Ga2TeSe in P-3m1
functional: PET-OMat-S (machine-learned potential)
remark: doubtful: it includes the strain energy of another functional's geometry
energy difference ΔE with respect to the P-6m2 arrangement having 30% dissimilar-atom pairs: 1.414 meV per atom